Computed values

C28H40N4O4 in P-1 by r²SCAN+rVV10 => electrons per atom (filled shells, C 2p) 2.8, band centre from the valence band top (filled shells, C 2p) -4.64 eV, electrons per atom (filled shells, H 1s) 0.7, band centre from the valence band top (filled shells, H 1s) -5.06 eV, electrons per atom (filled shells, O 2p) 4.7, band centre from the valence band top (filled shells, O 2p) -2.49 eV
C14H14CdN4S2 in P21/c by r²SCAN+rVV10 => electrons per atom (filled shells, Cd 4d) 10, band centre from the valence band top (filled shells, Cd 4d) -7.31 eV, electrons per atom (filled shells, C 2p) 2.8, band centre from the valence band top (filled shells, C 2p) -4.63 eV, electrons per atom (filled shells, N 2p) 3.9, band centre from the valence band top (filled shells, N 2p) -4.81 eV
CuScF5 in C2/c by r²SCAN => energy above hull 33 meV/atom, cohesive energy 4.94 eV/atom, density 3.76 g/cm³
Rb2TlVSe4 in I-42m by HSE => calculated band gap 2.23 eV
Mn8Ga4CN3 in P-3m1 by r²SCAN => log moment slope with log volume 1.31, hydrostatic bulk modulus 86.9 GPa
NbPd15Zn4 in P4/mmm by r²SCAN => volume 14.7 Å³ per atom
Na2CaHf3O8 in R3m by r²SCAN shifted to the HSE06 gap => refractive index at 589 nm (across c) 1.90, refractive index at 589 nm (along c) 1.78
Ba2OS in Pnma by r²SCAN+rVV10 => volume 29.7 Å³ per atom